| formula | system | method | remark | result |
|---|---|---|---|---|
| amorphous InGaZnO₄ with a low mass density of 5.24 g cm⁻³ | O atom (bonded to 4 In; 3.98 Å from the defect) at an O vacancy holding one H (charge -1; as H on metal; the missing O was bonded to 2 In and 2 Zn; nearest metals In at 1.7 Å, Zn at 1.8 Å, In at 2.1 Å, Zn at 2.3 Å and Ga at 3.4 Å) | DFT-r2SCAN | such values missed their lab check; a learned potential made the glass; it may ionize in a larger cell; metals trap two of the electrons, and in HSE06 such forms are almost never as stable as charge +1 | C_Q(¹⁷O) -2.33 MHz; electric-field-gradient (EFG) asymmetry η 0.73 |
| glassy Ga₂O₃ | O atom (bonded to 3 Ga at 1.86 to 1.94 Å), pristine structure from quench run 1 | HSE06 on r2SCAN geometries | such values missed their lab check; a learned potential made the glass | C_Q(¹⁷O) 6.30 MHz |
| amorphous In-Ga oxide (In:Ga = 3:1) | O atom (bonded to 3 In at 2.04 to 2.12 Å), defect-free, quenched sample 3 | r2SCAN with semicore states | such values missed their lab check; a learned potential made the glass | C_Q(¹⁷O) 4.20 MHz |
| a-InGaZnO (In:Ga:Zn = 1:1:2) | O atom (bonded to 2 In and 2 Zn; 3.17 Å from the defect) at an O vacancy holding two H (charge 0; as two H on metals; the missing O was bonded to 1 In, 1 Ga and 2 Zn; nearest metals In at 1.9 Å, Zn at 2.4 Å, Zn at 2.4 Å, Ga at 2.7 Å and Zn at 3.4 Å) | LAK on r2SCAN geometries | such values missed their lab check; a learned potential made the glass; includes a lasting rearrangement of the glass | C_Q(¹⁷O) -2.74 MHz |
| a-InGaZnO (In:Ga:Zn = 2:1:3) | O atom (bonded to 2 In, 1 Ga and 1 Zn; 3.29 Å from the defect) at an O vacancy (charge +2; the missing O was bonded to 2 In and 1 Zn; nearest metals Zn at 2.1 Å, In at 2.2 Å, In at 2.3 Å, In at 3.3 Å and Zn at 3.5 Å) | DFT-r2SCAN | such values missed their lab check; a learned potential made the glass; the sign means little, as η is near 1 | C_Q(¹⁷O) 3.63 MHz; electric-field-gradient (EFG) asymmetry η 0.95 |
| a-GaZnO (Ga:Zn = 1:1) | O atom (bonded to 4 Zn; 3.13 Å from the defect) at an O vacancy (charge +2; the missing O was bonded to 2 Ga and 2 Zn; nearest metals Ga at 2.5 Å, Zn at 2.6 Å, Zn at 3.0 Å, Ga at 3.1 Å and Zn at 3.1 Å) | LAK on r2SCAN geometries | such values missed their lab check; a learned potential made the glass | C_Q(¹⁷O) 1.90 MHz |
| amorphous In-Ga-Zn oxide (In:Ga:Zn = 3:1:1) | O atom (bonded to 2 In and 1 Ga; 2.88 Å from the defect) at an O vacancy holding two H (charge +2; as one H on metal and a hydroxyl; the missing O was bonded to 2 In and 2 Zn; nearest metals In at 2.0 Å, Zn at 2.2 Å, In at 2.4 Å, Zn at 2.7 Å and Zn at 3.1 Å) | DFT-r2SCAN | such values missed their lab check; a learned potential made the glass | C_Q(¹⁷O) 4.30 MHz; electric-field-gradient (EFG) asymmetry η 0.62 |
| a-InGaZnO (In:Ga:Zn = 4:2:3) | O atom (bonded to 2 In, 1 Ga and 1 Zn; to 2 In and 1 Ga without the defect; 3.61 Å from the defect) at interstitial H (charge -1; as a hydroxyl; nearest metals In at 2.3 Å, In at 2.5 Å, Zn at 2.5 Å, In at 2.6 Å and In at 2.8 Å) | HSE06 on r2SCAN geometries | such values missed their lab check; a learned potential made the glass; metals trap two of the electrons, and in HSE06 such forms are almost never as stable as charge +1 | C_Q(¹⁷O) 2.66 MHz |
| a-InGaZnO (In:Ga:Zn = 2:1:1) | O atom (bonded to 3 In; 1.53 Å from the defect) at interstitial H (charge +1; as a hydroxyl; nearest metals Zn at 2.4 Å, Ga at 2.5 Å, In at 2.6 Å, In at 2.7 Å and In at 2.7 Å) | DFT-r2SCAN | such values missed their lab check; a learned potential made the glass | C_Q(¹⁷O) 3.52 MHz; electric-field-gradient (EFG) asymmetry η 0.59 |
| a-InGaZnO (In:Ga:Zn = 1:3:6) | O atom (neighbours Ga at 1.84 Å (which has 4 O), Ga at 1.88 Å (4 O), Zn at 1.98 Å (4 O); 3.63 Å from the defect) at an O vacancy (charge 0; the missing O was bonded to 2 Ga and 1 Zn; nearest metals Ga at 1.3 Å, Ga at 1.3 Å, Zn at 3.0 Å, Zn at 3.0 Å and Zn at 3.5 Å) | HSE06 on r2SCAN geometries | such values missed their lab check; a learned potential made the glass; includes a lasting rearrangement of the glass | C_Q(¹⁷O) 5.86 MHz; electric-field-gradient (EFG) asymmetry η 0.67 |
| amorphous In-Ga oxide (In:Ga = 1:1) | O atom (bonded to 1 In and 2 Ga; 3.58 Å from the defect) at an O vacancy holding one H (charge +1; as H on metal; the missing O was bonded to 2 In and 1 Ga; nearest metals Ga at 1.7 Å, In at 2.1 Å, In at 2.8 Å, Ga at 3.1 Å and Ga at 3.2 Å) | DFT-r2SCAN | such values missed their lab check; a learned potential made the glass | C_Q(¹⁷O) 4.47 MHz; electric-field-gradient (EFG) asymmetry η 0.10 |
| a-GaZnO (Ga:Zn = 2:1) | O atom (bonded to 4 Ga; to 2 Ga without the defect; 3.82 Å from the defect) at interstitial H (charge -1; as H on metal; nearest metals Ga at 1.6 Å, Ga at 1.9 Å, Ga at 2.6 Å, Zn at 2.7 Å and Zn at 3.2 Å) | DFT-r2SCAN | such values missed their lab check; a learned potential made the glass; usually not the lowest form at this charge | C_Q(¹⁷O) 3.32 MHz; electric-field-gradient (EFG) asymmetry η 0.59 |